Calculated properties

| Formula | Symmetry | Case | Functional | Remark | Result | expt. |
|---|---|---|---|---|---|---|
| (101) surface of α-cristobalite SiO2 bearing 2.4 trimethylsiloxy and 2.4 OH groups per square nanometer | - | N atom (in a molecule with no bond to the surface; bonded to 2 C) of intact adsorbed 1,2,4-triazole, coverage = 0.61/nm2 | r2SCAN on r2SCAN+rVV10 geometries | one of several forms of this termination | ground-state q_Bader(N) -1.27 e; final-state Bader charge of N, including the core-hole charge -1.12 e; adsorbate Bader electron gain in the core-hole state (overstates charge transfer) 0.10 | - |
| 4H-SiC | - | nearest-neighbor O(C)–N(C) pair, 4H polytype, charge -1, C1 symmetry, local vibrational mode: the 2nd highest of 2, in a phonon gap | RPBE at r2SCAN's lattice | its lab check passed, but had no case like this | harmonic vibrational wavenumber 647 1/cm | - |
| bare Ru(0001) | - | one impact of a neutral 35 eV Ar atom, incident along the normal, aimed at a point 0.1 Å from the highest Ru atom, on a line that passes 0.10 Å from Ru at the top and 1.48 Å from Ru 2.0 Å below the top, slab at 0 K, depths below the host's highest atom, negative above it | r2SCAN molecular dynamics | one trajectory, not a mean | E_kin of the slab at 34.6 fs 20.66 eV; E_kin of the slab at 44.6 fs 12.67 eV; E_kin of the slab at 54.3 fs 15.74 eV; E_kin of the slab at 63.9 fs 15.03 eV; E_kin of the slab at 104.9 fs 6.38 eV; E_kin of the slab at 649.8 fs 3.92 eV | - |
| H-substituted cubic SrTiO3 (Pm-3m) ([H] = 1.0×10²¹ cm⁻³, 2.08% of O sites) | - | regularly spaced neutral dopants, constrained to the pristine r2SCAN cell, no SO coupling | LAK on r2SCAN geometries | the same calculation in HSE06 missed its lab check | height of the Fermi level above the valence band top 2.788 eV; electron effective mass from the plasma frequency 0.809 m0; unscreened plasma energy ħω_p 1.34 eV | - |
| diamond (C) | - | point defect Na(C), charge -3, atom: C with 3 C at 1.46 Å and 1 Na at 1.89 Å, 1.9 Å from the defect | PBEsol ΔSCF on r2SCAN geometries | such values missed their lab check; one k-point can split like atoms by about 0.3 eV | C 1s core-level shift (CLS) referenced to the ideal bulk crystal -5.87 eV | - |
| zinc-blende GaP | F-43m | Co on Ga's site, net spin 2 μB at charge 0 and 3 μB at charge -1 | HISS | depends on the cell's size; this method missed its lab check | (0/-) acceptor level above the valence band 0.15 eV; (0/-) acceptor level below the conduction band 2.39 eV | GaP (F-43m): defect level above the valence band = 0.41 eV (for Co, deep acceptor), defect level below the conduction band = 0.33 eV (for Co, acceptor, one of two levels) |
| gaseous BCl2I | - | name: dichloroiodoborane | binary-encounter-Bethe (BEB) theory on G0W0 levels//ωB97X-D3(BJ) | this method missed its lab check | peak total electron-impact ionisation cross-section 13.6 Å² | - |
| monoclinic ZrO2 | P21/c | Au on Zr's site, charge 0, spin 1/2, about C1 symmetry | PBEsol on HSE06 geometries | this charge is never the stable one | summed spin population Σρ(Au) 0.02 electrons; summed spin population Σρ(O) 1.01 electrons; summed spin population Σρ(Zr) -0.03 electrons | - |
| CH2OH on acac-precovered Mo(321) (1.8 acac/nm²) | - | 1.67 nm² cell, acac: acetylacetonate | rev-vdW-DF2 | the layer has a lower arrangement that the search missed | d_min(C–Mo), adsorbate C to surface Mo 2.34 angstrom; d_min(O–Mo), adsorbate O to surface Mo 2.21 angstrom; max. C-H bond length (adsorbate) 1.11 angstrom; C-O bond length of the adsorbed species 1.47 angstrom; O-H bond length of the adsorbed species 1.00 angstrom | - |
| clean (001) surface of InAs in the β2(2×4) structure | - | reaction PH2C(CH3)3(g) → PHC(CH3)3* + H* (dissociative adsorption; PHC(CH3)3 goes to the In atom and H to the As atom) at a threefold atom at the trench's edge and the dimer atom that it bears (bare In and bare As), 2.96 nm² surface cell | rev-vdW-DF2//r2SCAN+rVV10 | not checked against measurements | precursor-state adsorption energy before reaction (negative = bound) -0.96 eV; reaction energy with the separated reactants as the zero of energy, to the product -0.47 eV | - |
| Mg-doped monoclinic HfO2 (P21/c) with 3.12% of cation sites doped, charge-compensating O vacancies on 1.56% of O sites and uncompensated O vacancies on a further 3.12% | - | zero external stress, random alloy modelled by one Hf31MgO61 SQS | LDA | not checked against measurements | average low-frequency dielectric constant at constant strain 17.5; ε_∞ (mean) 5.37; minimum principal value of the static relative permittivity tensor at fixed strain 14.6; intermediate principal static dielectric constant (strain-clamped) 18.1; highest principal static k value at fixed strain 19.9 | - |
| Mn grain boundary diffusion along the Σ9 (114)[1-10] symmetric tilt boundary in fcc Cu | - | - | r²SCAN | this method missed its lab check | migration barrier of the Mn_Cu–V_Cu complex in the [1-10] direction 0.71 eV; migration barrier of the Mn_Cu–V_Cu complex in the [22-1] direction 0.95 eV | - |
| monoclinic HfO2 | - | point defect Sc(Hf), charge +1, spin 1, about C1 symmetry, nucleus: O with 3 Hf at 2.04 to 2.21 Å, 2.64 Å from the atom with the most spin | HSE | a lower, rearranged state exists | ¹⁷O A_iso -7.59 MHz; A_dip(¹⁷O) (A∥ = A_iso + 2A_dip) -6.50 MHz; ¹⁷O quadrupolar coupling constant C_Q -1.66 MHz; quadrupolar asymmetry parameter η_Q 0.78; spin density integrated over the atom's Voronoi cell 0.077 electrons; site-projected net spin of s character (PAW sphere) 0.002 electrons | - |
| surface reaction SiH2I2* → SiH2I* + I* over IrSi(011), Si-terminated, axes b < a < c, with a preadsorbed F density of 5.1 per nm² | - | surface cell area 1.57 nm² | r2SCAN+rVV10//rev-vdW-DF2 | not checked against measurements; it may split as it lands; a bond is so stretched that an adsorbate may be little more than its pieces; an adsorbed state may be short-lived | reaction energy E_rxn, non-interacting separate adsorbates -2.26 eV | - |
| amorphous InGaZnO4 with 6.9 OH per nm² | - | C atom (in C3H7AlO; bonded to 3 H and C; one of 2 alike) of the adsorbed product of the step O-H* + O-AlMe(OiPr)* → (O)2Al(OiPr)* + CH4 (earlier: AlMe2(OiPr) monomer binds at O-H and loses Me as CH4), coverage 0.86 per nm² | r2SCAN on r2SCAN+rVV10 geometries | one small patch, and a learned potential made the glass; the surface is metastable, as it has a lower form; the product may have lower forms | ground-state q_Bader(C) -0.04 e; final-state Bader charge of C, including the core-hole charge -1.12 e; adsorbate Bader electron gain in the core-hole state (overstates charge transfer) 0.11; initial-state ΔBE(C 1s) range across like atoms (max − min) 0.12 eV | - |
| amorphous phase of In-Ga-Zn-O with 1:1:4 cation stoichiometry | - | Zn atom (with a share of the trapped electrons; neighbours O at 1.98, 1.98 and 2.16 Å; nearest metal Zn at 2.51 Å; 1.51 Å from the defect) at an O vacancy (charge 0; the missing O was bonded to 1 In and 3 Zn; nearest metals Zn at 1.5 Å, Zn at 1.6 Å, Zn at 1.6 Å, In at 2.4 Å and Zn at 3.6 Å) | r2SCAN ΔSCF | not checked against measurements; a learned potential made the glass | ΔE_B(Zn 2p) with respect to the pristine-film Zn average 0.46 eV | - |